DFT results

Calculations on the (11-20) K2PPb2Sb surface [P3m1] (4.4 Å thick film) with LDA yield an ionization potential of 3.82 eV.
Calculations on the (11-20) CoMo3Ru3 surface [R3m] (4.0 Å thick film) with PBEsol yield a surface energy of 2.82 J/m2.
Calculations on ordered Hf0.75Ti0.25O2 [Fmm2] with PBEsol yield a lattice constant a of 7.069 Å, a lattice constant b of 7.070 Å, a lattice constant c of 10.32 Å, a density of 9.156 g/cm³, a mean distance to the nearest neighbour of 1.974 Å and a mean distance from Ti to its 4 nearest neighbours of 1.853 Å.
With PBE, we obtain for TaNb3Se8 [P2/m] a density of states within about 0.4 eV of the Fermi level of 0.639 states/eV per atom.